Calculated properties

PBEsol predicts that N substituting for C in rock-salt NbC (space group Fm-3m) (6.25% N) has a lattice constant a of 4.445 Å, a mean distance from the doped site to its 6 nearest neighbours of 2.283 Å and a change in volume per atom of -0.174 %. HSE06 gives the (101) surface of NbV4Mn5 (space group P4/mmm) (11.3 Å film) (remark: doubtful: it includes the strain energy of another functional's geometry) a surface energy of 3.76 J/m2. r2SCAN+rVV10 gives KBiSSe(11-20) surface (space group R3m) (film thickness 8.3 Å) an electron affinity of 2.43 eV. HSE06 predicts that the (110) surface of Ca3AgIn2 (space group P4/mmm) (7.8 Å film) has a work function of 3.31 eV. PBEsol gives Ta2O3 (space group R-3) (remark: doubtful) an electron effective mass of 1.33 m_e. r2SCAN predicts that NaMn3O6(010) surface (space group C2/m) (film thickness 16.9 Å) has a surface energy of 0.96 J/m2. HISS predicts that Ag3Sn(100) surface (space group Imm2) (film thickness 9.4 Å) has a theoretical band gap of 0.00 eV. In the lab, bulk Ag3Sn (Pmmn) shows a band gap of 0 eV (a metal, no gap). EAM (force field) gives Au3Ag2(110) surface (space group P4/m) (film thickness 18.0 Å) a surface energy of 1.12 J/m2. r2SCAN predicts that a 2D sheet of Hf2ZrS3Se3 (space group P31m) (number of layers: 3) has an electron effective mass of 0.45 m_e. PBEsol predicts that Ca6NiAs2(10-10) surface (space group P-62m) (film thickness 6.8 Å) has a surface energy of 0.58 J/m2. SevenNet-l3i5 (machine-learned potential) gives a neutral Ag vacancy in BaTbAgTe3 (space group Cmcm) (36-atom cell, from the pure elements) (remark: not the ground state) a formation energy of 0.29 eV. PBEsol gives Sc5CN4(001) surface (space group I4/m) (film thickness 6.7 Å) a work function of 4.11 eV.